DFT results

Within one-shot HSE06 on r2SCAN+rVV10 orbitals and geometries, a free-standing (001) slab of antipolar orthorhombic (Pbca) ZrO$_2$ with 6 cation layers (orientation given for a 10.1 × 5.3 × 5.1 Å bulk cell, uncapped, lanthanum doping in the outermost cation plane, 2 La in place of Zr with 1 oxygen vacancy per 53 Å² cell) (remark: the same calculation in r2SCAN+rVV10 missed its lab check; the doped film is only metastable with the dopants in the middle) is found to have an E$_{seg}$ vs. slab center (negative favors segregation) of -1.086 eV per La.